{"formula": "orthorhombic ZrRh2Si(011) surface", "sg": "Pnma, No. 62", "xc": "DFT (r2SCAN)", "surface energy [J/m²]": 2.15}